Computed values

With r2SCAN meta-GGA, we obtain for Ni3ZnSi2 (No. 1) an average Ni Bader charge of -0.36 e, an average Zn Bader charge of 0.33 e and an average Si Bader charge of 0.37 e.

Calculations on NiP3O9 (No. 57) with r2SCAN+U yield an average Ni Bader charge of 1.64 e, an average P Bader charge of 3.89 e and an average O Bader charge of -1.48 e.

Calculations on Rb2Na2BaBi2 (No. 166) with r2SCAN+rVV10 yield an average Rb Bader charge of 0.67 e, an average Na Bader charge of 0.76 e, an average Ba Bader charge of 1.20 e and an average Bi Bader charge of -2.04 e.

With r2SCAN+U, we obtain for K4NpO2(SO4)2Cl (P2/c) an average K Bader charge of 0.89 e, an average Np Bader charge of 2.68 e, an average S Bader charge of 4.06 e, an average Cl Bader charge of -0.85 e and an average O Bader charge of -1.35 e.

With r2SCAN meta-GGA, we obtain for InTa4Se4S4 (No. 216) an average In Bader charge of 1.15 e, an average Ta Bader charge of 1.66 e, an average Se Bader charge of -0.92 e and an average S Bader charge of -1.03 e.

With r2SCAN meta-GGA, we obtain for Ti6NiCu (No. 139) an average Ti Bader charge of 0.44 e, an average Ni Bader charge of -1.41 e and an average Cu Bader charge of -1.22 e.

Calculations on hilgardite-type Eu2B5O9Cl with r2SCAN meta-GGA yield an average Eu Bader charge of 1.65 e, an average B Bader charge of 2.43 e, an average O Bader charge of -1.63 e and an average Cl Bader charge of -0.81 e.

With r2SCAN meta-GGA, we obtain for Eu3Mg5Ge5 (No. 62) an average Eu Bader charge of 1.24 e, an average Mg Bader charge of 1.50 e and an average Ge Bader charge of -2.24 e.

With r2SCAN meta-GGA, we obtain for MgTeO4 (No. 30) an average Mg Bader charge of 1.78 e, an average Te Bader charge of 3.45 e and an average O Bader charge of -1.31 e.

With r2SCAN+U, we obtain for NiRhF4 (No. 2) an average Ni Bader charge of 1.51 e, an average Rh Bader charge of 1.23 e and an average F Bader charge of -0.68 e.

Calculations on HfIrGe (P-62m) with r2SCAN meta-GGA yield an average Hf Bader charge of 1.70 e, an average Ir Bader charge of -1.24 e and an average Ge Bader charge of -0.45 e.

With r2SCAN meta-GGA, we obtain for Li2SrTiO4 (No. 152) an average Li Bader charge of 0.89 e, an average Sr Bader charge of 1.61 e, an average Ti Bader charge of 2.18 e and an average O Bader charge of -1.39 e.

With r2SCAN meta-GGA, we obtain for Sc2CoIr5B2 (No. 127) an average Sc Bader charge of 1.68 e, an average Co Bader charge of 0.49 e, an average Ir Bader charge of -0.81 e and an average B Bader charge of 0.09 e.

With r2SCAN meta-GGA, we obtain for MgTa6C3S6 (C2/m) an average Mg Bader charge of 1.71 e, an average Ta Bader charge of 1.88 e, an average C Bader charge of -2.05 e and an average S Bader charge of -1.14 e.

Calculations on Th3Pt (No. 63) with r2SCAN meta-GGA yield an average Th Bader charge of 0.68 e and an average Pt Bader charge of -2.05 e.

Calculations on MgMnP (No. 129) with r2SCAN meta-GGA yield an average Mg Bader charge of 1.62 e, an average Mn Bader charge of 0.35 e and an average P Bader charge of -1.97 e.

With r2SCAN+rVV10, we obtain for CsAgCu2Cl4 (No. 23) an average Cs Bader charge of 0.86 e, an average Ag Bader charge of 0.57 e, an average Cu Bader charge of 0.54 e and an average Cl Bader charge of -0.63 e.

With r2SCAN meta-GGA, we obtain for SrCa2Ga (No. 63) an average Sr Bader charge of 1.14 e, an average Ca Bader charge of 0.93 e and an average Ga Bader charge of -3.00 e.

With r2SCAN meta-GGA, we obtain for MgSeO4 (No. 62) an average Mg Bader charge of 1.79 e, an average Se Bader charge of 3.04 e and an average O Bader charge of -1.21 e.

Calculations on MoNiP2 (No. 194) with r2SCAN meta-GGA yield an average Mo Bader charge of 0.91 e, an average Ni Bader charge of 0.20 e and an average P Bader charge of -0.56 e.

With r2SCAN meta-GGA, we obtain for PrRu2Ge2 (I4/mmm) an average Pr Bader charge of 1.64 e, an average Ru Bader charge of -0.61 e and an average Ge Bader charge of -0.21 e.

Calculations on RbAgCrTe3 (No. 11) with r2SCAN+rVV10 yield an average Rb Bader charge of 0.78 e, an average Ag Bader charge of 0.08 e, an average Cr Bader charge of 1.01 e and an average Te Bader charge of -0.62 e.

Calculations on Sc2CSe (No. 166) with r2SCAN meta-GGA yield an average Sc Bader charge of 1.75 e, an average C Bader charge of -2.18 e and an average Se Bader charge of -1.32 e.

With r2SCAN meta-GGA, we obtain for La3Ir4Zn4 (No. 71) an average La Bader charge of 1.53 e, an average Ir Bader charge of -1.35 e and an average Zn Bader charge of 0.20 e.

Calculations on MoMn2 (No. 227) with r2SCAN meta-GGA yield an average Mo Bader charge of 0.12 e and an average Mn Bader charge of -0.06 e.

Calculations on Ca2TeO5 (No. 15) with r2SCAN meta-GGA yield an average Ca Bader charge of 1.62 e, an average Te Bader charge of 3.40 e and an average O Bader charge of -1.33 e.

With r2SCAN meta-GGA, we obtain for La2MgPd4Al3 (No. 115) an average La Bader charge of 1.55 e, an average Mg Bader charge of 1.48 e, an average Pd Bader charge of -2.11 e and an average Al Bader charge of 1.29 e.

With r2SCAN meta-GGA, we obtain for Sr2Ca3Au2 (No. 12) an average Sr Bader charge of 1.12 e, an average Ca Bader charge of 0.90 e and an average Au Bader charge of -2.46 e.

With r2SCAN meta-GGA, we obtain for CeFe9Si4 (I4/mcm) an average Ce Bader charge of 1.55 e, an average Fe Bader charge of 0.00 e and an average Si Bader charge of -0.39 e.

Calculations on RaTiF6 (No. 166) with r2SCAN meta-GGA yield an average Ra Bader charge of 1.82 e, an average Ti Bader charge of 2.54 e and an average F Bader charge of -0.73 e.

With r2SCAN meta-GGA, we obtain for Rb2CeU3O12 (No. 166) an average Rb Bader charge of 0.93 e, an average Ce Bader charge of 2.44 e, an average U Bader charge of 3.03 e and an average O Bader charge of -1.11 e.

Calculations on Nb6InBi (No. 200) with r2SCAN meta-GGA yield an average Nb Bader charge of 0.29 e, an average In Bader charge of -0.73 e and an average Bi Bader charge of -1.02 e.